Calculated properties

- tetragonal Ca8As5S (space group I-4), point defect Sb_{As} (site 2 of 2), 1 in 10: r²SCAN+SOC (remark: doubtful: it includes the strain energy of another functional's geometry) substitution energy 0.58 eV
- hexagonal Sr6PtBi2 (space group P-62m), point defect K_{Sr} (11-fold site), 1 in 18: r²SCAN substitution energy 0.48 eV
- chalcopyrite-type ZnGeP2, point defect Re_{Ge}, 1 in 8: MACE-MPA-0 (machine-learned potential) substitution energy 0.97 eV
- rhombohedral La8AsSe4S3 (space group R-3m), point defect Y_{La} (next to 3 S and 3 Se), 1 in 16: rMS-RPBEl substitution energy 0.49 eV